{"compound": "Zr4InC2", "space_group": "Cmcm", "method": "r2SCAN", "shear modulus [GPa]": 93, "Young's modulus [GPa]": 232}
{"compound": "cobalt rhodium gold arsenide (Co23Rh24AuAs24)", "space_group": "Pm", "method": "r2SCAN", "shear modulus [GPa]": 56, "Young's modulus [GPa]": 154}
{"compound": "titanium tungsten carbide (Ti3WC4)", "space_group": "I4/mmm", "method": "r2SCAN", "shear modulus [GPa]": 226, "Young's modulus [GPa]": 542}
{"compound": "Zn3PI2Br", "space_group": "Pm", "method": "r2SCAN+rVV10", "shear modulus [GPa]": 16, "Young's modulus [GPa]": 41}
{"compound": "sodium tin sulfide (Na4Sn3S8)", "space_group": "C2/c", "method": "r2SCAN", "shear modulus [GPa]": 13, "Young's modulus [GPa]": 34}
{"compound": "cesium titanium sulfide (Cs2TiS3)", "space_group": "Cmcm", "method": "r2SCAN+rVV10", "shear modulus [GPa]": 14, "Young's modulus [GPa]": 36}
{"compound": "yttrium germanide (Y5Ge3)", "space_group": "P63/mcm", "method": "r2SCAN", "shear modulus [GPa]": 56, "Young's modulus [GPa]": 133}
{"compound": "cobalt tin germanide (Co3Sn5Ge)", "space_group": "C2/m", "method": "r2SCAN", "shear modulus [GPa]": 47, "Young's modulus [GPa]": 120}